film of tetragonal TiAl3(101) on orthorhombic Sr2PdO3(001); r2SCAN+rVV10; minimum interfacial distance 1.77 Å; interface dipole 1.99 eV
film of hexagonal HfB2(0001) on trigonal Ge2As2Te5(0001); r2SCAN+rVV10; minimum interfacial distance 2.74 Å; interface dipole 0.638 eV
P-6m2 NbN(10-10) on I-4 Cu2ZnSnSe4(100); r2SCAN+rVV10; minimum interfacial distance 3.22 Å; interface dipole 0.263 eV
film of cubic TiRu(110) on hexagonal SrAs(10-10); r2SCAN+rVV10; minimum interfacial distance 2.61 Å; interface dipole 2.01 eV
P63/mmc V2AlC(0001) on Fddd Ag2SO4(001); r2SCAN+rVV10; minimum interfacial distance 2.14 Å; interface dipole 0.308 eV
film of hexagonal Re(10-10) on cubic MgAl2O4(100), coincidence cell 3; r2SCAN+rVV10; minimum interfacial distance 1.92 Å
film of hexagonal TaSi2(10-11) on cubic GaN(110); r2SCAN+rVV10; minimum interfacial distance 1.74 Å; interface dipole -0.0710 eV
film of orthorhombic TiSi(001) on SnSe(100) (Pnma); r2SCAN+rVV10; minimum interfacial distance 2.37 Å; interface dipole 0.375 eV
film of hexagonal Mg(0001) on skutterudite IrAs3(100); r2SCAN+rVV10; minimum interfacial distance 2.56 Å; interface dipole -1.51 eV
film of cubic MgAu(110) on rhombohedral InF3(10-14), coincidence cell 4; r2SCAN+rVV10; minimum interfacial distance 1.87 Å; interface dipole -1.97 eV
P21/c MoO2(010) on R-3 Te4O9(0001); r2SCAN+rVV10; minimum interfacial distance 2.79 Å; interface dipole 0.970 eV
film of tetragonal TiAl(101) on cubic antiperovskite Ca3PN(100), coincidence cell 4; r2SCAN+rVV10; minimum interfacial distance 1.84 Å; interface dipole 2.68 eV
film of cubic HoTl(110) on zinc-blende ZnTe(110); r2SCAN+rVV10; minimum interfacial distance 2.73 Å; interface dipole -0.468 eV
film of fcc Al(110) on cubic GaAs(111)A, coincidence cell 4; r2SCAN+rVV10; minimum interfacial distance 2.48 Å; interface dipole -0.737 eV
Pm-3m LaCd(111) on R-3c Al2O3(0001); r2SCAN+rVV10; minimum interfacial distance 2.49 Å; interface dipole 0.222 eV
film of bcc Ta(110) on orthorhombic SiSe2(010); r2SCAN+rVV10; minimum interfacial distance 2.49 Å; interface dipole -0.167 eV